[DFT-LDA] Cu2CdGeTe4 (space group I-42m) (remark: without LO-TO splitting): top optical phonon = 222 cm⁻¹